Simulation summary

PBEsol ΔSCF on r²SCAN+rVV10 geometries predicts that a surface Hf atom (bonded to 6 O, and to Cl of the adsorbate; 1.6 Å below the adsorbate-free surface's top heavy atom; one of 2 alike) beside the adsorbed product of the step O-H* + TaCl5 → O-TaCl4* + HCl on hydroxylated monoclinic HfO2(-111), with 2.3 terminal OH and 2.3 bridging OH per nm² (coverage 0.76 per nm²) (remark: its lab check passed, but had no case like this; its calibration, in a metal, may not carry over; the product may have lower forms; less sure for a transition metal in a compound) has a Hf 4f7/2 core-level binding energy (CLBE, from the surface's pre-adsorption vacuum level, aligned to one measured peak) of 21.18 eV. r²SCAN ΔSCF on r²SCAN+rVV10 geometries predicts that a Hf atom (in C2H10HfN3; bonded to 3 N, and to 3 N of the surface) of the adsorbed product of the step N-Hf(NH2)(NMe2)2* + NH3 → N-Hf(NH2)2(NMe2)* + HNMe2 (earlier: Hf(NMe2)4 binds at N-H and loses NMe2 as HNMe2, then NH3 replaces the grafted group's NMe2 with NH2, releasing HNMe2) on β-Si3N4(0001) with 6.0 NH2 and 6.0 NH per nm² (coverage 0.67 per nm²) (remark: its lab check passed, but had no case like this; its calibration, in a metal, may not carry over; the product may have lower forms; less sure for a transition metal in a compound) has a Hf 4f7/2 core-level binding energy (CLBE, from the surface's pre-adsorption vacuum level, aligned to one measured peak) of 19.21 eV.